Calculations on an O atom (bonded to 1 In, 1 Ga and 1 Zn; 3.56 Å from the defect) at an O vacancy (charge 0; the missing O was bonded to 1 In and 3 Zn; nearest metals Zn at 1.6 Å, In at 1.7 Å, Zn at 1.8 Å, Zn at 2.8 Å and Zn at 3.3 Å) in amorphous InGaZnO4 with LAK on r²SCAN geometries (remark: such values missed their lab check; a learned potential made the glass; includes a lasting rearrangement of the glass) yield a quadrupole coupling C_Q of ¹⁷O of -3.00 MHz.